First-principles data

Calculations on the decomposition of surface-bound CHCHCO to surface-bound CCHCO and hydrogen adatom on Ru(0001) with rev-vdW-DF2 yield a breaking C-H bond distance at the TS of 1.62 Å, an imaginary frequency of the transition state (magnitude, rigid slab) of 821 cm⁻¹, a Bader charge on the adsorbate in the transition state (net) of -1.03 e and a ZPVE correction to the forward barrier height of -0.12 eV.